monoclinic ZnSr2TeO6 (C2/m)
functional: SevenNet-0+D3(BJ) (machine-learned potential)
volume per atom: 12.7 A^3/atom

cubic AlTa4Te8 (F-43m)
functional: SevenNet-l3i5 (machine-learned potential)
volume per atom: 27.5 A^3/atom

MoCo3GeSi3 (R3)
functional: PBEsol
volume per atom: 12.0 A^3/atom

orthorhombic WTaAs2 (Pmm2)
functional: PET-OMat-S (machine-learned potential)
volume per atom: 17.0 A^3/atom

tetragonal ScSi2NbO8 (I-4m2), -2.4% biaxial strain in the (110) plane
functional: PBEsol
volume per atom: 10.1 A^3/atom

tetragonal Mg2CaLi (P4/mmm), +1.2% biaxial strain in the (001) plane
functional: SCAN
volume per atom: 26.1 A^3/atom

Tl2FeNiO4 (C2/c)
functional: PBE+U
volume per atom: 13.6 A^3/atom

cubic TiGe (F-43m)
functional: PBEsol
volume per atom: 23.9 A^3/atom